| compound | space group | theory | average volume per atom [A^3/atom] |
|---|---|---|---|
| ordered Ta0.5Nb0.5Ru3 | P4/mmm, tetragonal | HSE06 | 14 |